DFT results

* reaction ScCl3(PH3)(g) → ScCl2(PH3)(g) + Cl(g): PBE0-D3(BJ)//ωB97X-D3(BJ) (remark: not checked against measurements) bond dissociation energy at 0 K 5.17 eV